Computed values

crystal, space group, system, theory, remark, result
bare Cu(111) surface, -, "reaction RuO4 → RuO3* + O* at a full inhibitor layer of 3-hexyne (bound by hexyne → C6H9* + ½ H2; 2.7 per nm²), less one molecule per cell,, 1.48 nm² cell, gas at 10 Pa", transition-state theory on r2SCAN+rVV10, not checked against measurements; with estimated vibrations, "activation energy for reaction out of the adsorbed state from the Arrhenius equation at 250 °C 0.06 eV; log10 of the pre-exponential factor for the reaction from the adsorbed state in s⁻¹ at 250 °C 13.2; common logarithm of the forward reaction rate coefficient (per second, from the adsorbed state) at 250 °C 12.6; log10 of the rate constant of the reverse reaction in s⁻¹ at 250 °C 11.7; log10 of forward reaction events per site per second at 250 °C, disregarding the reverse reaction 4.3"
diamond cubic Si, -, N at an interstitial site, DD-RSH-CAM, a lower state may be missing; this method missed its lab check on levels, ZPL position for electron capture by a center of charge +1 0.60 eV
amorphous SiO2 surface with 4.1 F atoms per nm², -, "reaction aniline → NHPh* + H* (by N-H scission, opening one of the surface's Si-O bonds), 1.45 nm² cell", ωB97M-V//r2SCAN+rVV10, not checked against measurements; one patch of a glass that a learned potential made; the slab has a lower form, energy change of reaction from isolated reactants to adsorbed products -0.33 eV
interstitial H in amorphous In-Ga oxide (In:Ga = 1:1), -, 180-atom sample no. 4, HISS + transition-state theory with r2SCAN prefactors, "a learned potential made the glass; the activation energy is too high, to judge by measurements", "activation energy of the defect's diffusivity at charge +1, 100 to 400 °C 1.48 eV; log10 of the frequency factor D_0 for diffusion in cm²/s, charge +1, 100–400 °C -0.8"
amorphous HfO2 with 6.7×10¹⁴ OH/cm², -, "tetrakis(dimethylamido)hafnium adsorbed on a full inhibitor layer of chlorotrimethylsilane (bound by SiMe3Cl + H* → SiC3H9* + HCl; 2.5 per nm²), less one molecule per cell,, 1.19 nm² cell", transition-state theory on rev-vdW-DF2//r2SCAN+rVV10, not checked against measurements; one patch of a glass that a learned potential made; with estimated vibrations, Arrhenius activation energy of molecular desorption at 250 °C 0.80 eV; base-10 logarithm of the rate constant for desorption of the intact molecule in s⁻¹ at 150 °C 9.5; base-10 logarithm of the rate constant for desorption of the intact molecule in s⁻¹ at 250 °C 11.3; base-10 logarithm of the rate constant for desorption of the intact molecule in s⁻¹ at 350 °C 12.6
Al3Ni, Pnma, Ni_Al–V_Al defect complex, r2SCAN + transition-state theory with r2SCAN vibrations, this method missed its lab check on diffusion in compounds; its lowest form is Ni vacancy plus 2 × Ni on Al's site; a lower path may exist, log10 of the defect diffusion coefficient along the a axis in cm²/s at 300 °C -11.5
a free-standing (110) film of 8 cation layers cut from monoclinic (P21/c) ZrO2, -, with 3 × (O replaced by NH) on each face per 39 Å² cell, r2SCAN+rVV10, the same calculation in HSE06 missed its lab check; sensitive to the arrangement of H; the k-mesh can miss a band edge, ionization energy (IE) from the bulk VBM to the mean vacuum level of the two faces 5.42 eV
"fluorinated α-Al2O3(0001), with 5.1 terminal F and 5.1 bridging F per nm²", -, surface F atom (bonded to 3 Al; 2.3 Å below the surface's top heavy atom; one of 7 alike), r2SCAN ΔSCF on r2SCAN+rVV10 geometries, "its lab check passed, but had no case like this", F 1s XPS binding energy on the vacuum scale with single-line experimental calibration 695.56 eV